Simulation summary

When CaCu₂GeTe₄ (#121) is calculated with DFT-HSE06, the E_form is -0.5 eV/atom.

When Pd4AuCu (P4/mmm) is calculated with DFT-HSE06 (remark: doubtful: it includes the strain energy of another functional's geometry), the E_form is -0.1 eV/atom.

We ran WC on the tantalum niobium antimonide TaNb₂Sb₃ (#109) (remark: doubtful: it includes the strain energy of another functional's geometry) and found that its E_form is -0.1 eV/atom.

When ordered Ba₀.₅Sr₁.₅Zn (#99) is calculated with DFT-PBEsol, the E_form is -0.1 eV/atom.

When ordered In₀.₅Al₀.₂₅Ga₀.₂₅Te (#5) is calculated with DFT (LDA), the E_form is -0.2 eV/atom.

When TiRe₂Mo intermetallic (#225) is calculated with optB88-vdW, the E_form is -0.3 eV/atom.

When wulfenite (PbMoO4) (I41/a) is calculated with vdW-DF-C09, the E_form is -2.1 eV/atom. As measured, it has a formation enthalpy of -1051.9 kJ/mol (wulfenite, 298.15 K).

When ordered K₀.₅Na₀.₅ZnSb (#164) is calculated with PET-OMat-S (machine-learned potential), the E_form is -0.3 eV/atom.

We ran DFT-r2SCAN on PbS₃SeSn₃ (#47) and found that its E_form is -0.5 eV/atom.

When LaLuCu2O2S2 (P4mm) is calculated with rSCAN (remark: doubtful: it includes the strain energy of another functional's geometry), the E_form is -2.2 eV/atom.

When the cesium indium telluride CsInTe₂ (#5) is calculated with DFT-r2SCAN, the E_form is -0.9 eV/atom.

When LaYSeTe (R3m) is calculated with DFT (LDA), the E_form is -1.8 eV/atom.

When BInN₂ (#115) is calculated with PET-MAD-S 1.6 (machine-learned potential), the E_form is -0.1 eV/atom.

When MoPtAl₂ intermetallic (#123) is calculated with TM, the E_form is -0.5 eV/atom.

When the magnesium zinc germanide MgZnGe (#216) is calculated with DFT-r2SCAN, the E_form is -0.1 eV/atom.

We ran rSCAN on MgScPtAu intermetallic (#216) (remark: doubtful: it includes the strain energy of another functional's geometry) and found that its E_form is -1.0 eV/atom.